We ran DFT (r2SCAN) on Sb3Sc4 [I-43d] and found that its Sc 3d orbital occupancy per atom is 1.9, its occupied Sc 3d band center relative to the Fermi level is -2.13 eV, its Sb 5s orbital occupancy per atom is 1.6, its occupied Sb 5s band center relative to the Fermi level is -10.06 eV, its Sb 5p orbital occupancy per atom is 4.0 and its occupied Sb 5p band center relative to the Fermi level is -3.29 eV.

We ran r2SCAN+rVV10 on CdSeTeZn [I2_12_12_1] and found that its Te 5p orbital occupancy per atom is 5.1, its occupied Te 5p band centre relative to the VBM is -2.08 eV, its Se 4p orbital occupancy per atom is 5.2 and its occupied Se 4p band centre relative to the VBM is -2.55 eV.

When NbCrSi [P-62m] is calculated with DFT (r2SCAN), the Nb 4d orbital occupancy per atom is 4.4, the occupied Nb 4d band center relative to the Fermi level is -2.63 eV, the Cr 3d orbital occupancy per atom is 5.1, the occupied Cr 3d band center relative to the Fermi level is -2.27 eV, the Si 3p orbital occupancy per atom is 3.0 and the occupied Si 3p band center relative to the Fermi level is -3.74 eV.

When Br6GaPuTl2 [P2_1/c] is calculated with r2SCAN+U, the Pu 6d orbital occupancy per atom is 1.9, the Pu 5f orbital occupancy per atom is 5.3, the occupied Pu 5f band centre relative to the VBM is -0.83 eV, the Br 4p orbital occupancy per atom is 5.3 and the occupied Br 4p band centre relative to the VBM is -2.25 eV.

When C20H18B2N2O12 [P-1] is calculated with r2SCAN+rVV10, the O 2p orbital occupancy per atom is 4.8, the occupied O 2p band centre relative to the VBM is -2.97 eV, the N 2p orbital occupancy per atom is 3.5 and the occupied N 2p band centre relative to the VBM is -6.27 eV.

We ran DFT (r2SCAN) on IrInGa [P-62m] and found that its Ir 5d orbital occupancy per atom is 8.2, its occupied Ir 5d band center relative to the Fermi level is -2.79 eV, its In 5s orbital occupancy per atom is 1.0, its occupied In 5s band center relative to the Fermi level is -6.14 eV, its In 5p orbital occupancy per atom is 1.9 and its occupied In 5p band center relative to the Fermi level is -4.29 eV.

When As4Ni3RhSr2 [P-4m2] is calculated with DFT (r2SCAN), the Ni 3d orbital occupancy per atom is 8.9, the occupied Ni 3d band center relative to the Fermi level is -2.10 eV, the Rh 4d orbital occupancy per atom is 8.5, the occupied Rh 4d band center relative to the Fermi level is -2.75 eV, the As 4s orbital occupancy per atom is 1.7 and the occupied As 4s band center relative to the Fermi level is -11.56 eV.

When Br2I4K2V [C2/m] is calculated with r2SCAN+U+rVV10, the Br 4p orbital occupancy per atom is 5.4 and the occupied Br 4p band centre relative to the VBM is -2.60 eV.

When Ca2In2LaZn2 [R-3m] is calculated with DFT (r2SCAN), the La 5d orbital occupancy per atom is 2.3, the occupied La 5d band center relative to the Fermi level is -1.95 eV, the La 4f orbital occupancy per atom is 0.1, the occupied La 4f band center relative to the Fermi level is -1.29 eV, the Zn 3d orbital occupancy per atom is 10 and the occupied Zn 3d band center relative to the Fermi level is -7.43 eV.

When C34H32CoN6O6 [P-1] is calculated with r2SCAN+rVV10, the C 2p orbital occupancy per atom is 2.6, the occupied C 2p band centre relative to the VBM is -5.90 eV, the O 2p orbital occupancy per atom is 4.8 and the occupied O 2p band centre relative to the VBM is -4.50 eV.

We ran DFT (r2SCAN) on GeHf3 [P4_2/n] and found that its Hf 5d orbital occupancy per atom is 3.0, its occupied Hf 5d band center relative to the Fermi level is -1.59 eV, its Ge 4s orbital occupancy per atom is 1.3, its occupied Ge 4s band center relative to the Fermi level is -9.26 eV, its Ge 4p orbital occupancy per atom is 3.1 and its occupied Ge 4p band center relative to the Fermi level is -3.12 eV.

When Hf4MnSb2 [I4/mcm] is calculated with DFT (r2SCAN), the Hf 5d orbital occupancy per atom is 3.1, the occupied Hf 5d band center relative to the Fermi level is -2.12 eV, the Mn 3d orbital occupancy per atom is 5.7, the occupied Mn 3d band center relative to the Fermi level is -2.26 eV, the Sb 5s orbital occupancy per atom is 1.5 and the occupied Sb 5s band center relative to the Fermi level is -9.81 eV.